First-principles data

When the Au_Zr defect in ferroelectric orthorhombic zirconium(IV) oxide (with the pure elements as reservoirs) is calculated with DFT-HSE06 (remark: a hybrid suits this metal reservoir poorly; not checked against measurements), the defect formation energy E^f for a mid-gap Fermi level is 11.69 eV, the stable charge state q at midgap EF is -1 e, the formation energy at the VBM for charge state +1 is 11.58 eV, the formation energy at the VBM for charge state 0 is 12.99 eV, the formation energy at the VBM for charge state -1 is 14.45 eV and the formation energy at the VBM for charge state -2 is 17.37 eV.

We ran r2SCAN with HSE06 band edges on substitutional Er on the Cu site in cuprite (Cu$_{2}$O) (with the pure elements as reservoirs) (remark: not converged with the cell's size; the guest's 4f shell is frozen; not checked against measurements) and found that its defect formation energy E^f for a mid-gap Fermi level is -3.17 eV and its stable charge state q at midgap EF is 2 e.

We ran rev-vdW-DF2 with HSE06 band edges on Sc on Ge's site in zinc-blende GeSi (F-43m) (with the pure elements as reservoirs) (remark: not checked against measurements) and found that its defect formation energy E^f for a mid-gap Fermi level is 1.70 eV and its stable charge state q at midgap EF is -1 e.

We ran DFT-HSE06 on the Naᵢ defect in rhombohedral lithium metaniobate (R3c) (with the pure elements as reservoirs) (remark: a lower state may be missing; the guest may have taken a host atom's site; not checked against measurements) and found that its defect formation energy E^f for a mid-gap Fermi level is -1.49 eV, its stable charge state q at midgap EF is 1 e and its formation energy at the VBM for charge state +1 is -4.10 eV.

We ran DFT-HSE06 on the Au_Mo defect in 2H-moly disulfide (P6₃/mmc) (with the pure elements as reservoirs) (remark: a hybrid suits this metal reservoir poorly; not checked against measurements) and found that its defect formation energy E^f for a mid-gap Fermi level is 7.37 eV, its stable charge state q at midgap EF is -1 e, its formation energy at the VBM for charge state 0 is 7.39 eV and its formation energy at the VBM for charge state -1 is 8.10 eV.

We ran r2SCAN with HSE06 band edges on the Ge_Zr defect in ordered Hf₀.₅Zr₀.₅O₂ (Cmmm) (with the pure elements as reservoirs) (remark: not checked against measurements) and found that its defect formation energy E^f for a mid-gap Fermi level is 6.48 eV and its stable charge state q at midgap EF is 0.00 e.

When the Mgᵢ defect in wurtzite cadmium monosulfide (with the pure elements as reservoirs) is calculated with rev-vdW-DF2 with HSE06 band edges (remark: a lower state may be missing; not checked against measurements), the defect formation energy E^f for a mid-gap Fermi level is -0.95 eV and the stable charge state q at midgap EF is 2 e.

We ran rev-vdW-DF2 with HSE06 band edges on the Be_Ga defect in IGZO (R3m) (with the pure elements as reservoirs) (remark: not checked against measurements) and found that its defect formation energy E^f for a mid-gap Fermi level is 0.45 eV and its stable charge state q at midgap EF is -1 e.